DFT results

HI* → H* + I* on O-precovered Mo(110) (10.7 O/nm²), 1.12 nm² cell by optB88-vdW//rev-vdW-DF2 (remark: the same calculation in rev-vdW-DF2 missed its lab check on clean surfaces' barriers; the layer has a lower arrangement that the search missed; the saddle is mainly another motion than the bond's breaking; the clean surface's value is doubtful) -> ETS(covered) − ETS(clean), both relative to the gas phase 0.32 eV
O-precovered Ru(0001) (11.8 × 10¹⁴ O cm⁻²): H2* → 2 H*, 1.02 nm² cell by optB88-vdW//rev-vdW-DF2 (remark: the same calculation in rev-vdW-DF2 missed its lab check on clean surfaces' barriers; it binds differently on the clean surface) -> ETS(covered) − ETS(clean), both relative to the gas phase 0.69 eV